* gas-phase reaction [Y(SiH3)3]2 → 2 Y(SiH3)3: a collision-limit estimate on PBE0-D3(BJ) (remark: not checked against measurements) log10 of the upper limit to the high-pressure-limit rate constant (s⁻¹) at 200 °C -18.3, log10 of the upper limit to the high-pressure-limit rate constant (s⁻¹) at 300 °C -11.2, log10 of the upper limit to the high-pressure-limit rate constant (s⁻¹) at 400 °C -6.3